DFT results

r2SCAN gives HfZrTi2Ge2 (space group P2_1/m) (2 + 2 superlattice) a mean nearest-neighbour (NN) distance of hafnium for a coordination number of 5 of 2.783 angstrom and a mean nearest-neighbour (NN) distance of zirconium for a coordination number of 5 of 2.804 angstrom.